hydroxylated (001) surface of monoclinic ZrO2 with 7.5 bridging OH groups per nm², surface Zr atom (bonded to 6 O, and to N of the adsorbate; 1.0 Å below the adsorbate-free surface's top heavy atom) beside the adsorbed product of the step O-H* + O-Hf(NEtMe)3* → (O)2Hf(NEtMe)2* + HNEtMe (earlier: Hf(NEtMe)4 binds at O-H and loses NEtMe as HNEtMe), θ = 0.93 nm⁻² by HSE06 ΔSCF on r2SCAN+rVV10 geometries (remark: its lab check passed, but had no case like this; its calibration, in a metal, may not carry over; the product may have lower forms; less sure for a transition metal in a compound) => E_B(Zr 3d5/2) (adsorbate-free surface E_vac = 0, calibrated to one experimental line) 186.60 eV